DFT results

BaFe2O2S2 [C2/m] by r2SCAN -> calculated band gap 1.59 eV
Au1 I4 Tl5 [P4/m, No. 83] by r²SCAN+rVV10 -> volume 34.0 Å³/atom